Computed values

formula, case, method, remark, result
stack of La-doped HfO2/SiO2 on Si(001), "interface 4, the lower (001) face of Si against SiO2", TASK, one small model of the interface; the same calculation in HSE06 missed its lab check, "valence band discontinuity, E_v(Si) − E_v(amorphous SiO2) 3.47 eV; ΔE_C = E_C(a-SiO2) − E_C(Si) 4.03 eV"
stack of SiO2 on Si(111) (model 2), interface 1, HISS, one small model of the interface; the same calculation in HSE06 missed its lab check, "valence band discontinuity, E_v(Si) − E_v(amorphous SiO2) 4.29 eV; ΔE_C = E_C(a-SiO2) − E_C(Si) 2.84 eV"
a stack of Al2O3 on cation-terminated In0.5Ga0.5As(001), "interface 2, the lower cation-terminated (001) face of In0.5Ga0.5As against Al2O3", TASK, one small model of the interface; the alloy is an ordered stand-in; the same calculation in HSE06 missed its lab check, "height of the In0.5Ga0.5As valence band maximum above that of amorphous Al2O3 1.46 eV; conduction band offset, E_C(a-Al2O3) − E_C(In0.5Ga0.5As) 3.83 eV"
stack of SiO2 on Si0.75Ge0.25(110) strained to Si, interface 1, r²SCAN, one small model of the interface; the same calculation in HSE06 missed its lab check, "height of the Si0.75Ge0.25 valence band maximum above that of amorphous SiO2 3.20 eV; conduction band offset, E_C(a-SiO2) − E_C(Si0.75Ge0.25) 2.61 eV"
a stack of GeO2 on Ge(110), interface 1, HSE06, one small model of the interface; this method missed its lab check, "valence band discontinuity, E_v(Ge) − E_v(amorphous GeO2) 3.20 eV; ΔE_C = E_C(a-GeO2) − E_C(Ge) 1.33 eV"